amorphous InGaZnO4 with a low mass density of 4.75 g cm⁻³, O atom (of those within 4 Å) whose 1s level changes most at an O vacancy holding two H (charge 0) by r2SCAN (remark: such values missed their lab check; a learned potential made the glass; some sites include a lasting rearrangement of the glass) → mean absolute nuclear quadrupole coupling constant C_Q of oxygen-17 across 10 sites 4.24 MHz, lowest absolute value of C_Q(¹⁷O) across 10 sites 2.28 MHz, maximum magnitude of the ¹⁷O quadrupolar coupling constant C_Q over 10 sites 5.42 MHz, 1σ dispersion in the magnitude of C_Q (e²qQ/h) for ¹⁷O over 10 sites 1.14 MHz